Calculated properties

the reactant complex of the gas-phase ligand exchange Co(acac)2 + SiH2I2 → Co(acac)I + SiH2IOC(CH3)(CHC(CH3)(O)) (quartet; acac: acetylacetonate) was studied in ωB97X-D3(BJ), where its entropy change from the isolated reactants at 298 K and 1 bar equals -164.4 J/(mol K), its total Hirshfeld charge of the reactant 1 fragment equals 0.05 e and its α minus β electron population on the first reactant's atoms equals 3.00. Within ωB97X-D3(BJ), the product complex of the gas-phase protolysis SiF4 + CH3C(O)OH → SiF3OC(CH3)(O) + HF (singlet) is found to have an entropy change from the isolated reactants at 298 K and 1 bar of -134.3 J/(mol K) and a total Hirshfeld charge of the reactant 1 fragment of -0.12 e.